Calculated properties

Crystal & Space group & Case & Functional & Remark & Surface energy [J/m2] \\
\hline
Ga$_{4}$InNAs$_{4}$(010) slab & #8 & 7.8 Å thick & HISS+SOC & doubtful: it includes the strain energy of another functional's geometry & 0.52 \\
Pt$_{3}$Ru$_{2}$(10$\bar{1}$1) slab & #166 & 4.7 Å thick & HSEsol & doubtful: it includes the strain energy of another functional's geometry & 2.64 \\
IrMgGe(100) slab & #129 & 12.2 Å thick & HSE06 & doubtful: it includes the strain energy of another functional's geometry & 1.39 \\
Nb$_{5}$S$_{2}$(110) slab & #139 & 9.5 Å thick & MACE-MPA-0 (machine-learned potential) & - & 1.41 \\
BiRhSr(010) slab & #11 & 11.3 Å thick & PBEsol & - & 0.95 \\
Al$_{3}$PtRhRu(010) slab & #38 & 6.2 Å thick & LDA & doubtful: it includes the strain energy of another functional's geometry & 2.45 \\
NiFe$_{3}$(0001) slab & #166 & 6.5 Å thick & HSE06 & doubtful: it includes the strain energy of another functional's geometry & 2.15 \\
AgMgCl$_{3}$(10$\bar{1}$1) slab & #148 & 10.7 Å thick & r2SCAN+D3(BJ) & - & 0.45 \\
Ga$_{4}$InAs$_{2}$Sb$_{3}$(11$\bar{2}$0) slab & #160 & 8.5 Å thick & PET-MAD-S 1.6 (machine-learned potential) & - & 0.55 \\
Ga$_{3}$FeMg$_{2}$(10$\bar{1}$0) slab & #194 & 4.5 Å thick & MACE-MPA-0 (machine-learned potential) & - & 0.70 \\
Ba2TbSbO6 & Fm-3m & (110) surface, 6.0 Å film & MACE-MPA-0 (machine-learned potential) & - & 1.34 \\
Ag$_{2}$MgBa$_{3}$(110) slab & #123 & 8.6 Å thick & SevenNet-l3i5 (machine-learned potential) & - & 0.24 \\
SnAu$_{2}$(101) slab & #139 & 6.8 Å thick & PET-OMat-S (machine-learned potential) & - & 0.40 \\
Nb2Cu & P4/nmm & (001) surface, 9.0 Å film & r2SCAN & - & 3.00 \\
In$_{2}$MgSr$_{3}$(110) slab & #123 & 8.6 Å thick & PET-OMat-S (machine-learned potential) & - & 0.44 \\
Al$_{5}$PtRh$_{4}$(110) slab & #123 & 4.2 Å thick & HISS & doubtful: it includes the strain energy of another functional's geometry & 2.11 \\